We ran r2SCAN on HSE06 geometries on a K atom occupying a Ga lattice site (K_Ga) in β-Ga₂O₃ (C2/m, no. 12) (defect charge +2, spin quantum number 2, Ga lattice site coordinated to 4 O, ⟨d⟩ = 1.84 Å, point symmetry approx. C1) (remark: a lower, rearranged state exists; the ground state is unsure) and found that its net spin on all the Ga atoms is -0.08 electrons, its net spin on all the K atoms is 0.08 electrons and its net spin on all the O atoms is 4.00 electrons.

We ran PBEsol on wz-GaN with a cation-site Gd concentration of 33.3% ((0001)-oriented film at -2% biaxial strain, single Ga₃₂Gd₁₆N₄₈ special quasirandom structure, lowest unconstrained polarization-switching path found for 48 formula units) (remark: not checked against measurements) and found that its switching barrier is 46.3 meV per formula unit.

We ran RPBE on r2SCAN geometries on Ge on W's site in W2C (P-31m) (remark: not checked against measurements) and found that its solution energy (against bulk Ge and bulk W) is 2.89 eV.

We ran HSE06 on r2SCAN geometries on an O atom (bonded to 1 In, 2 Ga and 1 Zn at 1.87 to 2.32 Å) in amorphous phase of In-Ga-Zn-O with 2:3:1 cation stoichiometry (defect-free quenched configuration #3) (remark: such values missed their lab check; a learned potential made the glass) and found that its quadrupole coupling C_Q of ¹⁷O is 2.71 MHz.